Calculated properties

KTh2SbTe3 (Cc) by r2SCAN+rVV10 => computed band gap 0.82 eV
CoSiF6 (R-3) by r2SCAN+U => computed band gap 4.12 eV
KHSO$_{4}$ (Pna2$_{1}$) by GW (G0W0 from r2SCAN) => computed band gap 9.74 eV
Cs$_{2}$Pt$_{3}$Te$_{2}$O$_{12}$ (C2/m) by r²SCAN => computed band gap 1.48 eV